formula	symmetry	functional	density [g/cm³]	energy above competing phases [meV/atom]	cohesive energy [eV/atom]
BO4V	I-4	PBE	2.28	-23	6.38